Computed values

1. Cu3Au-type PtNi3, +2% isotropic strain within the (110) plane: HSEsol (remark: doubtful: the cells may be in different spin or electronic states, so their differences needn't come from the stated change) lowest zone-centre optic mode frequency (negative when imaginary) 137.9 cm⁻¹
2. CoPt3O6 (No. 65), at a pressure of 8 GPa: HSE (remark: not the ground state) volume 10.7 Å3/atom
3. In2Ga2AlAs4P (No. 8): GGA-PBEsol ΔE_f -0.29 eV per atom
4. Hf5Co (No. 123): PET-OMat-S (machine-learned potential) single-crystal elastic constant C44 54.88 GPa, ν_H 0.311, longitudinal acoustic velocity (polycrystalline average) 3.559 km/s, transverse sound velocity v_t of the polycrystalline aggregate 1.864 km/s, elastic-constant Debye temperature T_D 228.6 K